At the PBEsol level, the (111) surface of L12 scandium trialuminide (Pm3̄m) (thickness t = 14.1 Å) shows a work function of 4.36 eV.
At the LDA level, the (111) surface of L12 Fe3Ni (Pm-3m) (4.0 Å film) shows a work function of 4.72 eV.
Experimentally, VO2 (P21/c) has a work function of 4.81 eV. At the PBEsol level, the (100) surface of rutile VO2 (P42/mnm) (9.1 Å film) (remark: doubtful) shows a work function of 5.74 eV.
At the PW91 level, a (110) slab of AgLi (with a thickness of about 11 Å) shows a work function of 3.51 eV.